BaAu2Bi2 (P4/nmm) by r2SCAN+rVV10 => R at λ = 450 nm 46 %, R at λ = 550 nm 52 %, R at λ = 633 nm 54 %, R at λ = 650 nm 55 %